* C (Fd-3m), point defect Bi_C, charge +1: PBEsol (remark: from a small supercell, whose images affect the defect strongly) isotropic on-site force constant of Bi 55.3 eV/Å²
* zinc-blende InP (F-43m), point defect Bi_P, neutral: PBEsol isotropic on-site force constant of Bi 9.4 eV/Å²
* zinc-blende GeSi (F-43m), Bi on Si's site, ordered model, charge +1: PBEsol (remark: from a small supercell, whose images affect the defect strongly) isotropic on-site force constant of Bi 10.7 eV/Å²